Computed values

[r2SCAN+rVV10] SnAuTe in No. 198: mean Bader charge on gold atoms = -0.59 e, mean Bader charge on tin atoms = 0.81 e, mean Bader charge on tellurium atoms = -0.22 e
[r2SCAN] Zn2Rh4NiGe in No. 123: mean Bader charge on nickel atoms = 0.30 e, mean Bader charge on rhodium atoms = -0.45 e, mean Bader charge on zinc atoms = 0.50 e, mean Bader charge on germanium atoms = 0.48 e
[r2SCAN] Nb5PdPt4 in P4/mmm: mean Bader charge on niobium atoms = 1.09 e, mean Bader charge on palladium atoms = -0.93 e, mean Bader charge on platinum atoms = -1.13 e
[r2SCAN] BaCeN2 in P63/mmc: mean Bader charge on barium atoms = 1.30 e, mean Bader charge on cerium atoms = 2.00 e, mean Bader charge on nitrogen atoms = -1.65 e
[r2SCAN] Pb8O14B4 in No. 41: mean Bader charge on lead atoms = 1.35 e, mean Bader charge on boron atoms = 2.39 e, mean Bader charge on oxygen atoms = -1.45 e
[r2SCAN] Sn2Ga2Mg in No. 127: mean Bader charge on magnesium atoms = 1.48 e, mean Bader charge on gallium atoms = -0.55 e, mean Bader charge on tin atoms = -0.19 e
[r2SCAN] Au2AgBa in No. 166: mean Bader charge on barium atoms = 1.37 e, mean Bader charge on silver atoms = 0.00 e, mean Bader charge on gold atoms = -0.69 e
[r2SCAN+rVV10] LaPb2KBr8 in No. 10: mean Bader charge on potassium atoms = 0.84 e, mean Bader charge on lead atoms = 1.24 e, mean Bader charge on lanthanum atoms = 2.03 e, mean Bader charge on bromine atoms = -0.67 e
[r2SCAN+rVV10] C18H8CuF4N2O4 in No. 2: mean Bader charge on nitrogen atoms = -1.31 e, mean Bader charge on hydrogen atoms = 0.11 e, mean Bader charge on copper atoms = 1.20 e, mean Bader charge on carbon atoms = 0.45 e, mean Bader charge on oxygen atoms = -1.23 e, mean Bader charge on fluorine atoms = -0.68 e
[r2SCAN+rVV10] P4N3Cl11 in No. 146: mean Bader charge on phosphorus atoms = 3.20 e, mean Bader charge on nitrogen atoms = -2.12 e, mean Bader charge on chlorine atoms = -0.58 e
[r2SCAN+U] CrInCs2F6 in No. 225: mean Bader charge on cesium atoms = 0.91 e, mean Bader charge on indium atoms = 0.98 e, mean Bader charge on chromium atoms = 2.03 e, mean Bader charge on fluorine atoms = -0.80 e
[r2SCAN] Ir4RuFe3 in No. 51: mean Bader charge on iron atoms = 0.74 e, mean Bader charge on ruthenium atoms = 0.15 e, mean Bader charge on iridium atoms = -0.59 e
[r2SCAN+rVV10] BiInY in No. 139: mean Bader charge on yttrium atoms = 1.57 e, mean Bader charge on indium atoms = -0.36 e, mean Bader charge on bismuth atoms = -1.22 e
[r2SCAN] CaLa3Ru in Pmmm: mean Bader charge on calcium atoms = 0.51 e, mean Bader charge on lanthanum atoms = 0.49 e, mean Bader charge on ruthenium atoms = -1.99 e
[r2SCAN] CuHf4N2 in No. 63: mean Bader charge on hafnium atoms = 1.47 e, mean Bader charge on copper atoms = -1.87 e, mean Bader charge on nitrogen atoms = -2.01 e
[r2SCAN] ZnLi4SeO6 in No. 5: mean Bader charge on lithium atoms = 0.90 e, mean Bader charge on zinc atoms = 1.34 e, mean Bader charge on selenium atoms = 2.85 e, mean Bader charge on oxygen atoms = -1.30 e
[r2SCAN] V4Zn4Cs2O15 in No. 15: mean Bader charge on cesium atoms = 0.91 e, mean Bader charge on zinc atoms = 1.39 e, mean Bader charge on vanadium atoms = 2.26 e, mean Bader charge on oxygen atoms = -1.10 e
[r2SCAN] Sn2ScLa3 in No. 71: mean Bader charge on lanthanum atoms = 1.10 e, mean Bader charge on scandium atoms = 0.86 e, mean Bader charge on tin atoms = -2.08 e
[r2SCAN] TcSrF6 in No. 166: mean Bader charge on strontium atoms = 1.79 e, mean Bader charge on technetium atoms = 2.41 e, mean Bader charge on fluorine atoms = -0.70 e
[r2SCAN] Ca4Pt in Pm-3m: mean Bader charge on calcium atoms = 0.80 e, mean Bader charge on platinum atoms = -3.21 e
[r2SCAN+rVV10] La3CTe in No. 62: mean Bader charge on lanthanum atoms = 1.17 e, mean Bader charge on carbon atoms = -2.03 e, mean Bader charge on tellurium atoms = -1.47 e
[r2SCAN+rVV10] AgK2PSe4 in No. 70: mean Bader charge on potassium atoms = 0.82 e, mean Bader charge on silver atoms = 0.29 e, mean Bader charge on phosphorus atoms = 0.50 e, mean Bader charge on selenium atoms = -0.61 e
[r2SCAN] barium gadolinium fluoride in No. 15: mean Bader charge on barium atoms = 1.74 e, mean Bader charge on gadolinium atoms = 2.35 e, mean Bader charge on fluorine atoms = -0.82 e
[r2SCAN] Zn3Ag9Ba in No. 12: mean Bader charge on barium atoms = 1.28 e, mean Bader charge on silver atoms = -0.20 e, mean Bader charge on zinc atoms = 0.17 e